{"compound": "Ba2SiS4", "space_group": "Pnma, #62", "method": "diffusion Monte Carlo on cohesion (with LDA's fixed nodes, against r²SCAN)", "DMC correction to the cohesive energy [eV per atom]": -0.03}